Calculated properties

When LiBiO2 (P4mm, tetragonal) (+4.5% (100) biaxial strain) is calculated with PBE+D3(BJ), the static dielectric constant κ is 19.2. We ran DFT (PBEsol) on Mg4Ga2O7 (P63/mmc, hexagonal) (at 16 gigapascals) (remark: doubtful) and found that its mh* (harmonic average over directions) is 2.515 m_0. When ScIn2GaO6 (R3, rhombohedral) (+3% (0001) biaxial strain) is calculated with DFT (PBEsol), the strain energy per atom is 22.07 meV/atom and the mean biaxial stress (tension positive) is 9.797 GPa. We ran DFT (r2SCAN) on SiMoO5 (Amm2, orthorhombic) and found that its computed E_gap is 0.00 eV. When RbVCl3 (P63/mmc) is calculated with DFT (PBEsol) (remark: doubtful: the run may have ended in a false, metastable or unconverged electronic or spin state), the magnetic moment is 0.48 μB/atom. When L12 Pt3Ga is calculated with r²SCAN+rVV10, the electronic DOS in a window of about ±0.2 eV centered on the Fermi energy is 0.608 states/eV per atom and the average vF is 3.689 10⁵ m/s. When PdRuSi2 (P21/m) (-1% biaxial strain in the (001) plane) is calculated with DFT (PBE), the lattice constant a is 5.588 Å, the cell length b is 3.091 Å, the cell parameter along the c axis is 6.531 Å, the ρ is 7.763 g/cm^3, the mean nearest-neighbor separation is 2.428 Å and the shortest Si–X distance (X in the first shell) is 2.407 Å. We ran DFT (PBEsol) on FeNiSbI (P3m1, trigonal) (using the FeNiSbBr cell parameters) and found that its mean nearest-neighbor separation is 2.570 Å and its average nearest-neighbor distance at the 6-coordinate I site is 2.633 Å. When Sr2H2ClBr (P4mm, tetragonal) is calculated with PW91, the mean atomic volume is 21.1 A^3/atom. We ran DFT (r2SCAN) on Zr3SiO4 (Imm2, orthorhombic) (remark: doubtful: it includes the strain energy of another functional's geometry) and found that its ΔHf is -2.27 eV per atom. When a sheet of WTe2 (-3% uniaxial strain along a shortest lattice vector) is calculated with DFT (PBEsol), the strain energy per atom is 10.74 meV/atom and the uniaxial stress as force per unit width (positive for tension) is -3.358 N/m. We ran DFT (LDA) on a sheet of WS2 (+1.5% biaxial strain in its plane) and found that its computed E_gap is 1.72 eV.